monoclinic ZrTi5N (Cm) / PET-OMat-S (machine-learned potential) / isotropic aggregate VS 3.397 km/s / Debye temperature (elastic) 444.9 K